Calculated properties

Ti-for-Ni substitution at the Σ5 (210)[001] symmetric tilt grain boundary in NiAl of CsCl type, replacing Ni at the most compressed boundary site, coverage of one solute atom per 0.73 nm²
functional: r2SCAN
remark: not checked against measurements
solute segregation energy, referenced to a substitutional site in bulk NiAl (negative values favour segregation): -0.87 eV

P replacing Ni at the coincidence-site interface joining the (110) face of NiAl to a graphene bilayer, solute on the most compressed Ni site, 1.04 nm² per solute atom, 9:20 surface-cell match, 30° rotation, graphene strain 0.8% and -1.2%
functional: r²SCAN+rVV10
remark: not checked against measurements; an idealized interface, with no sites tried inside the graphene
solute segregation energy, referenced to a substitutional site in bulk NiAl (negative values favour segregation): -0.65 eV